lithium zinc antimonide(11-20) slab (space group P63mc), 4.3 Å thick film by PET-OMAD-S (machine-learned potential) => surface energy 0.58 J/m2